According to MACE-MPA-0 (machine-learned potential), InBNAs in R3m (remark: without LO-TO splitting) has a highest zone-center phonon frequency of 908 cm-1. According to r2SCAN+rVV10, NiPdAs in P$\bar{6}$2m has a density of states within about 0.2 eV of the Fermi level of 0.600 states/eV per atom.